First-principles data

NH4BeF3 in P21/c, holes | r2SCAN+SOC (remark: The holes are so heavy that they may hop rather than move in bands, which the calculation assumes) | S (900 K, doping 1e+18 cm⁻³) 895 μV K⁻¹ | S (900 K, doping 1e+19 cm⁻³) 697 μV K⁻¹ | S (900 K, doping 1e+20 cm⁻³) 499 μV K⁻¹ | S (900 K, doping 1e+21 cm⁻³) 300 μV K⁻¹
Y$_{2}$GeO$_{4}$(CO$_{3}$) in P$\bar{1}$, triclinic, p-type transport | HSE06+SOC (remark: The holes are so heavy that they may hop rather than move in bands, which the calculation assumes) | S (900 K, doping 1e+18 cm⁻³) 791 μV K⁻¹ | S (900 K, doping 1e+19 cm⁻³) 592 μV K⁻¹ | S (900 K, doping 1e+20 cm⁻³) 393 μV K⁻¹ | S (900 K, doping 1e+21 cm⁻³) 189 μV K⁻¹
Rb$_{2}$GeSe$_{3}$ in C2/m, monoclinic, electron carriers | HSE06+SOC | S (900 K, doping 1e+18 cm⁻³) -649 μV K⁻¹ | S (900 K, doping 1e+19 cm⁻³) -451 μV K⁻¹ | S (900 K, doping 1e+20 cm⁻³) -257 μV K⁻¹ | S (900 K, doping 1e+21 cm⁻³) -84 μV K⁻¹
W$_{2}$MoS$_{6}$ in P3m1, trigonal, electron carriers | r2SCAN+SOC (remark: The undoped crystal's own electrons and holes change the coefficient by 10 μV/K or more up to 10¹⁸ per cm³ at 900 K, and the second set's often at heavier doping and lower temperature too. Those values hang on the gap, and on giving electrons and holes the same relaxation time. r2SCAN usually makes a gap too narrow. HSE06 gives these bands a gap of 1.35 eV) | S (900 K, doping 1e+18 cm⁻³) -608 μV K⁻¹ | S (900 K, doping 1e+19 cm⁻³) -502 μV K⁻¹ | S (900 K, doping 1e+20 cm⁻³) -311 μV K⁻¹ | S (900 K, doping 1e+21 cm⁻³) -145 μV K⁻¹
NaHgCl$_{3}$ in Pnma, orthorhombic, electron carriers | HSE06+SOC | S (900 K, doping 1e+18 cm⁻³) -558 μV K⁻¹ | S (900 K, doping 1e+19 cm⁻³) -361 μV K⁻¹ | S (900 K, doping 1e+20 cm⁻³) -174 μV K⁻¹ | S (900 K, doping 1e+21 cm⁻³) -44 μV K⁻¹
MgInF$_{3}$ in C2/m, monoclinic, electron carriers | HSE06+SOC | S (900 K, doping 1e+18 cm⁻³) -721 μV K⁻¹ | S (900 K, doping 1e+19 cm⁻³) -522 μV K⁻¹ | S (900 K, doping 1e+20 cm⁻³) -325 μV K⁻¹ | S (900 K, doping 1e+21 cm⁻³) -138 μV K⁻¹
orthorhombic Bi$_{2}$SiO$_{5}$ in Cmc2$_{1}$, orthorhombic, p-type transport | HSE06+SOC | S (900 K, doping 1e+18 cm⁻³) 753 μV K⁻¹ | S (900 K, doping 1e+19 cm⁻³) 555 μV K⁻¹ | S (900 K, doping 1e+20 cm⁻³) 358 μV K⁻¹ | S (900 K, doping 1e+21 cm⁻³) 174 μV K⁻¹
La2ZnSnS5 in Cmc21, holes | r2SCAN+SOC (remark: The undoped crystal's own electrons and holes change the coefficient by 10 μV/K or more up to 10¹⁹ per cm³ at 900 K, and the second set's often at heavier doping and lower temperature too. Those values hang on the gap, and on giving electrons and holes the same relaxation time. r2SCAN usually makes a gap too narrow. HSE06 gives these bands a gap of 1.09 eV) | S (900 K, doping 1e+18 cm⁻³) 111 μV K⁻¹ | S (900 K, doping 1e+19 cm⁻³) 472 μV K⁻¹ | S (900 K, doping 1e+20 cm⁻³) 316 μV K⁻¹ | S (900 K, doping 1e+21 cm⁻³) 134 μV K⁻¹
TbRuAsO in P4/nmm, tetragonal, electron carriers | HSE | S (900 K, doping 1e+18 cm⁻³) 4 μV K⁻¹ | S (900 K, doping 1e+19 cm⁻³) 4 μV K⁻¹ | S (900 K, doping 1e+20 cm⁻³) 4 μV K⁻¹ | S (900 K, doping 1e+21 cm⁻³) 7 μV K⁻¹
Mg$_{3}$Nb$_{6}$O$_{11}$ in P$\bar{3}$m1, trigonal, electron carriers | r2SCAN+SOC (remark: The undoped crystal's own electrons and holes change the coefficient by 10 μV/K or more up to 10¹⁹ per cm³ at 600 K and up to 10²⁰ at 900 K, and the second set's often at heavier doping and lower temperature too. Those values hang on the gap, and on giving electrons and holes the same relaxation time. r2SCAN usually makes a gap too narrow. HSE06 gives these bands a gap of 1.20 eV) | S (900 K, doping 1e+18 cm⁻³) -53 μV K⁻¹ | S (900 K, doping 1e+19 cm⁻³) -100 μV K⁻¹ | S (900 K, doping 1e+20 cm⁻³) -277 μV K⁻¹ | S (900 K, doping 1e+21 cm⁻³) -146 μV K⁻¹
SrSi7P10 in P1, electrons | HSE06+SOC | S (900 K, doping 1e+18 cm⁻³) -624 μV K⁻¹ | S (900 K, doping 1e+19 cm⁻³) -428 μV K⁻¹ | S (900 K, doping 1e+20 cm⁻³) -243 μV K⁻¹ | S (900 K, doping 1e+21 cm⁻³) -96 μV K⁻¹
CuIn$_{2}$AsTe$_{2}$ in I$\bar{4}$m2, tetragonal, electron carriers | HSE06+SOC | S (900 K, doping 1e+18 cm⁻³) -237 μV K⁻¹ | S (900 K, doping 1e+19 cm⁻³) -150 μV K⁻¹